Be2LiCsCl6 (P1)
functional: HSE06
calculated minimum vertical gap between the valence and conduction bands: 7.62 eV

PbGa2Rh3 (P6/mmm)
functional: r2SCAN+rVV10, from the Fermi surface
mean plasma frequency: 3.91 eV

AlLi3Ge (R3m), wavelength: 200, thickness: 10
functional: r²SCAN
CIELAB chroma: 3
solar absorptance of a flat surface: 49 %
VLT of a 10 nm film: 18 %
spectral width of the hyperbolic region: 0.00 eV

ScNi5H4 (C2/m)
functional: r²SCAN
average volume per atom: 7.9 Å³ per atom

Ca2BeN2 (I4/mmm)
functional: r²SCAN
m_e*: 0.36 mₑ

Al6Re (Cmcm)
functional: r2SCAN+rVV10
magnetization M: 0.00 μB per atom

BiRb3Br6 (P4_2/m)
functional: HSE06
calculated energy band gap: 4.17 eV

paraelectric antimony sulfide iodide (Pnma)
functional: r2SCAN+rVV10
m_e*: 0.39 mₑ